First-principles data

HfSn2SiO8 [Immm, No. 71], (001) surface plane, 10.0 Å thick layer / DFT-PBEsol / surface energy per unit area: 1.13 J m-2
DyNi2Ge2 [I4/mmm, No. 139] / PBEsol+SOC / total magnetic moment per atom: 0.95 Bohr magnetons per atom
MgZn2SSe2 [P3m1, No. 156], (11-20) surface plane, 8.0 Å thick layer / AM05 / CBM depth below vacuum: 3.21 eV
WTiMo2Se8 [Imm2, No. 44], neutral molybdenum-on-selenium antisite defect (site 4 of 4), 24 atoms per supercell, pure elements as reference / r²SCAN+rVV10 / E_form: 3.81 eV
Bi3O4Br [P4/mmm, No. 123], lead substitutional on bismuth (8-fold site), 1 out of 12 / LDA (VWN) / calculated largest energy gap near the Fermi level: 0.500 eV / calculated energy gap between occupied and unoccupied states: 0.114 eV
La2Au4Ga3Sb [P-4m2, No. 115], neutral gallium vacancy (5-fold site), 30-atom supercell / vdW-DF2 / density of electronic states g(E) within roughly 0.4 eV on either side of the Fermi level: 0.534 states/eV per atom
CuZnBi [F-43m, No. 216], (110) surface plane, 6.6 Å thick layer / HISS / density of electronic states g(E) within roughly 0.2 eV on either side of the Fermi level: 0.187 states/eV per atom
In3Ga2P5 [I-4m2, No. 119], (100) surface plane, 6.0 Å thick layer / DFT-r2SCAN / CBM depth below vacuum: 4.69 eV
Pt2TeSe [P-6m2] / mBEEF / calculated bandgap energy: 0.00 eV
RbSc5Se8 [C2/m, No. 12] / DFT (LDA) / reciprocal of the direction-averaged inverse hole effective mass: 0.325 mₑ
Nb2Cu [P4/nmm, No. 129], (001) surface plane, 9.0 Å thick layer / vdW-DF-cx (remark: doubtful: it includes the strain energy of another functional's geometry) / surface energy per unit area: 3.35 J m-2
RbCdCrCl6 [P312, No. 149] / HISS / calculated largest energy gap near the Fermi level: 4.854 eV / calculated energy gap between occupied and unoccupied states: 4.854 eV / largest local spin magnetic moment μ_spin: 2.894 μB
Sc4FeCo3 [I4/mmm, No. 139] / HISS / calculated bandgap energy: 0.00 eV
AgCu2PS4 [I-42m, No. 121], cadmium substitutional on copper, 1 out of 8 / DFT-PBEsol / calculated largest energy gap near the Fermi level: 0.935 eV / calculated energy gap between occupied and unoccupied states: 0.000 eV
ZrSnSe4 [C2/m], sheet, 1 layer / rev-vdW-DF2 / density of electronic states g(E) within roughly 0.2 eV on either side of the Fermi level: 0.217 states/eV per atom
Sc4Ni5Zn [P4/mmm], (110) surface, 4.4 Å film / HSEsol / workfunction: 3.52 eV
Zr2Al3 [Fdd2], (100) surface, 11.9 Å film / DFT-PBEsol / surface energy per unit area: 1.93 J m-2
NiCuAl2 [Fm-3m, No. 225], lithium substitutional on copper, 1 out of 8 / HISS / density of electronic states g(E) within roughly 0.4 eV on either side of the Fermi level: 0.165 states/eV per atom
IrAuSn4 [P4/mmm], (101) surface, 7.5 Å film / DFT-r2SCAN / surface energy per unit area: 0.52 J m-2
Ga2PbBr6 [R3, No. 146], germanium substitutional on gallium (site 1 of 2), 1 out of 8 / DD-r²SCANH / calculated energy gap between occupied and unoccupied states: 2.438 eV / total magnetization of the cell: 1 μB / largest local spin magnetic moment μ_spin: 0.270 μB
Ti2NbMoC4 [R-3m], (11-20) surface, 7.7 Å film / DFT-PBEsol / workfunction: 3.95 eV
AgGaOS [P2_1/c, No. 14], (001) surface plane, 8.7 Å thick layer / DFT-HSE06 / CBM depth below vacuum: 3.99 eV
Li3YAs2 [P-3m1, No. 164], (10-10) surface plane, 10.9 Å thick layer / DFT-PBEsol / CBM depth below vacuum: 3.73 eV
Ta3Cu2Al3 [P3m1, No. 156], (11-20) surface plane, 6.5 Å thick layer / DFT-HSE06 / calculated bandgap energy: 0.00 eV
Mg2LaPt2 [Fmmm, No. 69] / WC / density of electronic states g(E) within roughly 0.4 eV on either side of the Fermi level: 0.493 states/eV per atom
Ge4SeTe3 [Pmc2_1, No. 26], antimony substitutional on germanium (next to 1 Se), dopant: Sb, 12.5% / MS-B86bl / calculated energy gap between occupied and unoccupied states: 0.000 eV
CsRbFeH4 [I-4m2, No. 119] / HSE12s / largest local spin magnetic moment μ_spin: 3.451 μB
Fe5BrO8 [Pm, No. 6], close dopant pair / DFT-r2SCAN / shortest Br···Br pair distance d_min: 2.960 Å
Ta2GaC MAX phase, tin substitutional on tantalum, 1 out of 16 / DFT-HSE06 / density of electronic states g(E) within roughly 0.4 eV on either side of the Fermi level: 0.295 states/eV per atom
Hf2ZrVSe8 [P2/m, No. 10], niobium substitutional on hafnium (site 1 of 2), 1 out of 4 / DFT-PBEsol / density of electronic states g(E) within roughly 0.4 eV on either side of the Fermi level: 0.300 states/eV per atom / DOS spin polarization near EF: 56.79 % / total magnetization of the cell: 2.971 μB / largest local spin magnetic moment μ_spin: 1.876 μB
RuFeIr3, film with its surfaces parallel to the (001) planes, thickness: approx. 10 Å, indexing: ordered cell, substitution: Pt for outermost Ir / BEEF-vdW / calculated bandgap energy: 0.00 eV
Nb2Rh3Ni3 [Pmmm, No. 47], neutral rhodium-on-nickel antisite defect (next to 4 Nb, 2 Ni and 6 Rh), 32 atoms per supercell, pure elements as reference / DFT-HSE06 (remark: doubtful: it includes the strain energy of another functional's geometry) / E_form: -0.48 eV